Within r2SCAN, Cd$_2$SbTaAs$_4$ (Pmm2, orthorhombic) (in the Zn$_2$SbTaAs$_4$ lattice) (remark: doubtful) is found to have a D(E) averaged from about 0.2 eV below to about 0.2 eV above E$_F$ of 0.204 states/eV per atom.
Within PBE, a sheet of NbMoS4 is found to have a D(E) averaged from about 0.2 eV below to about 0.2 eV above E$_F$ of 0.487 states/eV per atom.
Al$_2$NiTi (I4/mmm, tetragonal) (+4.5% [001] uniaxial strain) was studied in r2SCAN, where its D(E) averaged from about 0.2 eV below to about 0.2 eV above E$_F$ equals 0.475 states/eV per atom, its average band velocity magnitude at E$_F$ equals 3.680 10⁵ m/s, its electron spin polarization in an energy window around E$_F$ equals 18.25 % and its highest spin magnetic moment among all atomic sites equals 1.130 μ_B.
Within r2SCAN+SOC, WN (tungsten mononitride) (Fm$\bar{3}$m, cubic) is found to have a D(E) averaged from about 0.2 eV below to about 0.2 eV above E$_F$ of 0.664 states/eV per atom and an energy relative to the WC-type phase of 460.5 meV per atom.
NbVCP (P$\bar{6}$m2, hexagonal) (under biaxial strain of -0.8% in the (10$\bar{1}$0) plane) was studied in PBE, where its D(E) averaged from about 0.2 eV below to about 0.2 eV above E$_F$ equals 0.387 states/eV per atom, its strain energy per atom equals 2.139 meV per atom and its mean in-plane stress σ$_∥$ (positive = tensile) equals -3.562 GPa.
Within WC, Mn2Fe2PtNi3 (Amm2) is found to have a D(E) averaged from about 0.2 eV below to about 0.2 eV above E$_F$ of 0.899 states/eV per atom, an electron spin polarization in an energy window around E$_F$ of -28.34 % and a highest spin magnetic moment among all atomic sites of 3.090 μ_B.
Within revTPSS, WC-type NbN (P-6m2) (-3.6% biaxial strain in the (10-10) plane) is found to have a D(E) averaged from about 0.2 eV below to about 0.2 eV above E$_F$ of 0.114 states/eV per atom, a strain energy per atom of 70.03 meV per atom and a mean in-plane stress σ$_∥$ (positive = tensile) of -30.02 GPa.
Within r2SCAN, Li2SeO (P63mc) is found to have a D(E) averaged from about 0.2 eV below to about 0.2 eV above E$_F$ of 0.172 states/eV per atom.